transition state of the gas-phase abstraction Ru(cymene)(chd) + H → Ru(cyclo[CH2CHCHCHCHCH])(cymene) + H2, doublet path; chd: 1,3-cyclohexadiene, cymene: p-cymene | ωB97X-D3(BJ) | imag. freq. (abs. value) 1168 1/cm | Hirshfeld partial charge summed over the first reactant's atoms 0.05 e | net unpaired spin population on the atoms from the first reactant 0.55
conversion of SiF₂(SiH₃)₂ and HOCl to HCl and SiF₂(SiH₃)(OSiH₃) in an aqueous medium, solutes in molecular (undissociated) form, 1 M in pure water, implicit solvation only | r2SCAN-D4/SMD//B3LYP-D4 (remark: checked against only a few measurements) | reaction free energy at 25 °C -457.3 kJ/mol
self-standing TiO₂(100) film of 6 cationic layers derived from the bulk brookite structure, both surfaces with 1 × (2 F in place of one O) per 28 Å² cell each, indexed to a 9.2 Å × 5.4 Å × 5.1 Å cell | r2SCAN on r2SCAN+rVV10 geometries (remark: not checked against measurements) | surface energy γ (mean of both faces, relative to the crystal and free HF and H2O at 0 K) 0.12 J/m² | substitution energy per O replaced with 2 F, relative to the clean slab, with HF as reactant and H₂O as by-product (negative if exothermic) -1.795 eV | abs. face-to-face vacuum-level offset 0.00 eV
beta-Ga2O3 in C2/m, N on O's site next to N on O's site, in its lowest form at each charge | r2SCAN (remark: its two charges lie on unlike sites or axes; not checked against measurements) | (0/2+) level relative to the valence band maximum 0.99 eV | pressure derivative of the (+2/0) level position above the valence-band maximum -8 meV/GPa | shift per unit pressure of the (+2/0) trap depth measured from the conduction band edge, EC − ET 54 meV/GPa
polar dissociation of an isolated NbBr₃ molecule to NbBr₂⁺ and Br⁻ by electron impact | r2SCAN-D4//ωB97X-D3(BJ) (remark: not checked against measurements) | Eth (thermochemical, 0 K) 8.26 eV
amorphous Si3N4 with 4.3 NH2 and 4.3 NH per nm², tricarbonyl(cycloheptatriene)molybdenum adsorbed on a full inhibitor layer of acetic acid (bound by AcOH + NH2* → C2H3O2* + NH3; 4.3 per nm²), less one molecule per cell,, 1.16 nm² cell | r2SCAN+rVV10 (remark: one patch of a glass that a learned potential made; the slab has a lower form) | closest approach of the molecule's O to any inhibitor H atom 2.38 Å | height of the precursor's Mo relative to the undisturbed layer's topmost non-H atom 1.3 Å | q_Bader of the adsorbed molecule -0.01 e
4H-silicon carbide, substitutional lead impurity at the carbon site (PbC), at the 2b position with 4 silicon neighbors averaging 1.88 Å away, atoms exchanged with the elements in their pure form | r2SCAN with HSE06 band edges (remark: not converged with the cell's size; not checked against measurements) | E_form (EF at midgap) 9.86 eV | stable charge state q at midgap EF 0.00 e
amorphous mixed oxide of indium, gallium and zinc in the atomic proportions 2:3:1, Zn atom (neighbours O at 1.96, 2.00, 2.04 and 2.06 Å; nearest metal In at 2.77 Å; 1.62 Å from the defect) at an O vacancy (charge +1; the missing O was bonded to 2 In, 1 Ga and 1 Zn; nearest metals Zn at 1.6 Å, In at 1.9 Å, In at 2.4 Å, Ga at 2.6 Å and Ga at 3.7 Å) | r2SCAN (remark: not checked against measurements; a learned potential made the glass; it may ionize in a larger cell; the isotropic part lacks core polarization; this form is never the stable one in HSE06) | Fermi contact term a_iso for ⁶⁷Zn 48.5 MHz | ⁶⁷Zn hyperfine principal value (smallest in magnitude) 43.8 MHz | principal ⁶⁷Zn HFCC (middle in magnitude) 46.2 MHz | ⁶⁷Zn hyperfine coupling Azz (largest-magnitude principal value) 55.4 MHz
alpha-Al2O3 in R-3c, interstitial Si, charge +4 | PBEsol | on-site force constant of Si along the softest direction 30.5 eV/Å² | on-site IFC of Si (intermediate axis) 30.5 eV/Å² | largest eigenvalue of the on-site force-constant matrix of Si 47.7 eV/Å²
gas-phase reaction TiCp2Cl2 + H2O → TiCpCl2(OH) + CpH | r2SCAN-D4//PBE0-D3(BJ) (remark: not checked against measurements; the barrier from the reactants' complex may be much higher) | enthalpy of activation at 298 K (one step, relative to separated reactants) 68.4 kJ/mol
loss of one Cl atom from adsorbed SiH₃Cl to the surface, forming SiH₃* and Cl*, on Si-terminated WSi₂(112) in the tetragonal phase | rev-vdW-DF2 | TS Si···Cl distance (bond cleavage) 2.26 Å | modulus of the imaginary harmonic frequency of the transition structure on a rigid slab 146 1/cm | net Bader charge on the adsorbate in the activated complex -0.15 e | zero-point energy contribution to the forward activation barrier -0.02 eV
Ru(0001) (clean surface), surface Ru atom (bonded to 9 Ru, and to F of the adsorbate; level with the adsorbate-free surface's top heavy atom; one of 2 alike) beside intact adsorbed hexafluorobutadiene, adsorbed at an areal density of 0.99/nm² | r2SCAN ΔSCF on r2SCAN+rVV10 geometries (remark: its lab check passed, but had no case like this) | binding energy Eb of the ruthenium 3d5/2 level with respect to the Fermi energy after calibration to one experimental line 279.68 eV | Ru 3d5/2 core-level shift with respect to the substrate line -0.31 eV | initial-state component of the Ru 3d5/2 binding energy shift with respect to the substrate line -0.24 eV | final-state component of the Ru 3d5/2 CLS (referenced to the substrate line) -0.07 eV
the gas-phase dissociation CH2=CHCN⁻ → CHCHCN + H⁻, parent molecule: acrylonitrile | ωB97M-V//ωB97X-D3(BJ) (remark: not checked against measurements; more diffuse functions might bind the anion more; the ion is at best metastable; a dipole-bound anion wouldn't show in this basis) | dissociation energy (T = 0 K) 4.05 eV
dissociative electron attachment to gas-phase ClO₃F yielding O⁻ and ClO₂F | ωB97M-V//ωB97X-D3(BJ) (remark: not checked against measurements) | Eth (thermochemical, 0 K) 0.66 eV
an O vacancy holding one H in amorphous Ga-Zn oxide (Ga:Zn = 1:5), 21 sampled sites that can trap electrons, Fermi level at the conduction band minimum | HISS (remark: a learned potential made the glass; not checked against measurements) | fraction of sites where charge state +1 has the lowest formation energy 95 % | fraction of sites where charge state -1 has the lowest formation energy 5 %
(101) surface of α-cristobalite SiO₂ with 4.9 Q³ silanols/nm², band of the wag of SiH2 bonded to two O (mixed with the Si-O stretch of OH bonded to Si; one mode per cell) at the reacting site after the step O-SiH2I* + H2O → O-SiH2(OH)* + HI (earlier: SiH2I2 binds at O-H and loses I as HI), in-plane cell area of 1.6 nm² | rev-vdW-DF2 (remark: such values missed their lab check in r2SCAN+rVV10; the product may have lower forms) | band position (harmonic approximation) 902 1/cm